DFT results

crystal & space group & theory & remark & energy relative to the C2/m structure [meV/atom] \\
\hline
RhCu5 & Amm2 & AM05 & doubtful: it includes the strain energy of another functional's geometry & 18.15 \\
cubic BiBaO$_{3}$ & Fm$\bar{3}$m & MACE-MPA-0 (machine-learned potential) & - & 20.88 \\